F9K3Mg2Ni [P-3m1, trigonal] | HSE06 hybrid DFT | calculated Eg^dir 6.61 eV
BaBi3Zn [Pmn21, orthorhombic] | r2SCAN+rVV10 | CIE L* 77 | CIE a* 1 | b* 5 | colour coordinate C* (CIELAB) 5
Ag3FS [R3, rhombohedral] | r2SCAN meta-GGA | silver 4d occupation number per atom 9.8 | barycentre of the filled part of the Ag 4d band referenced to the valence band edge Ev -3.15 eV | sulfur 3p occupation number per atom 4.9 | barycentre of the filled part of the S 3p band referenced to the valence band edge Ev -3.44 eV | fluorine 2p occupation number per atom 5.7 | barycentre of the filled part of the F 2p band referenced to the valence band edge Ev -3.68 eV
FeO24P6Sn2Ti3 [P1, triclinic], Mössbauer hyperfine parameters of 119Sn | r2SCAN meta-GGA | average isomer shift relative to CaSnO3 or SnO2 3.72 mm/s
Rb2CdO2 [Pbcn] | r2SCAN meta-GGA | B/G 3.04 | longitudinal acoustic velocity 3.54 km/s | speed of sound (transverse waves) 1.70 km/s | average sound velocity 1.91 km/s | Debye temp. 205 K | minimum phonon thermal conductivity 0.50 W m⁻¹ K⁻¹
AmB4Cr3O12 [C2, monoclinic] | HSE06 hybrid DFT | maximum absolute site-projected moment within Am spheres 5.49 μB | maximum absolute site-projected moment within Cr spheres 2.45 μB
O8Sr3Ta2 [C2/c, monoclinic] | r2SCAN shifted to the HSE06 gap | refractive index extrapolated to infinite wavelength 1.88 | electronic dielectric constant 3.53 | index of refraction at 589 nm 1.91 | birefringence Δn at long wavelengths 0.040 | birefringence at 589 nm 0.043 | Abbe number (νd) 42
La4AgGeN [Cmcm] | r2SCAN meta-GGA | closest La–N contact distance 2.54 Å | closest La–Ag contact distance 2.89 Å | closest La–Ge contact distance 3.05 Å